{"compound": "Al2Cl2IBr3", "space_group": "P1", "method": "vdW-DF3-opt1", "ΔH_mix relative to AlClBr2 (P1) and AlClI2 (P1) [meV per atom]": 5.403}